With r2SCAN, we obtain for As$_{7}$Mg$_{2}$Rh$_{12}$ in No. 174 an average QTAIM charge of Mg of 1.65 e, an average QTAIM charge of Rh of -0.27 e and an average QTAIM charge of As of -0.01 e. Calculations on ordered Hg$_{0.5}$Zn$_{0.5}$F$_{3}$ in No. 2 with r2SCAN yield an average QTAIM charge of Hg of 1.84 e, an average QTAIM charge of Zn of 1.65 e and an average QTAIM charge of F of -0.58 e. Calculations on Cu$_{9}$LaZn$_{3}$ in No. 12 with r2SCAN yield an average QTAIM charge of La of 1.52 e, an average QTAIM charge of Cu of -0.17 e and an average QTAIM charge of Zn of 0.01 e. Calculations on La3ZrZn4 in P4/mmm with r2SCAN yield an average QTAIM charge of La of 1.08 e, an average QTAIM charge of Zr of 1.07 e and an average QTAIM charge of Zn of -1.08 e. With r2SCAN, we obtain for AgPRhSr in No. 129 an average QTAIM charge of Sr of 1.36 e, an average QTAIM charge of Rh of -0.23 e, an average QTAIM charge of Ag of -0.47 e and an average QTAIM charge of P of -0.66 e. With r2SCAN+rVV10, we obtain for BaNiSb2 in Cmcm an average QTAIM charge of Ba of 1.24 e, an average QTAIM charge of Ni of -0.29 e and an average QTAIM charge of Sb of -0.47 e. With r2SCAN+rVV10, we obtain for bismuth antimonide in No. 44 an average QTAIM charge of Bi of 0.25 e and an average QTAIM charge of Sb of -0.25 e. With r2SCAN, we obtain for As$_{7}$Ca$_{2}$Pd$_{12}$ in No. 147 an average QTAIM charge of Ca of 1.44 e, an average QTAIM charge of Pd of -0.16 e and an average QTAIM charge of As of -0.14 e. Calculations on AgAs$_{2}$Pd$_{5}$ in No. 71 with r2SCAN yield an average QTAIM charge of Pd of -0.09 e, an average QTAIM charge of Ag of 0.07 e and an average QTAIM charge of As of 0.18 e. Calculations on Y2Cu4ZnSi3 in P-4m2 with r2SCAN yield an average QTAIM charge of Y of 1.73 e, an average QTAIM charge of Cu of -0.53 e, an average QTAIM charge of Zn of 0.00 e and an average QTAIM charge of Si of -0.45 e. With r2SCAN+rVV10, we obtain for Tl4US4 in C2/m an average QTAIM charge of Tl of 0.54 e, an average QTAIM charge of U of 2.10 e and an average QTAIM charge of S of -1.06 e. Calculations on BaGaO(BO3) in Pccn with r2SCAN yield an average QTAIM charge of Ba of 1.65 e, an average QTAIM charge of Ga of 1.93 e, an average QTAIM charge of B of 2.41 e and an average QTAIM charge of O of -1.50 e.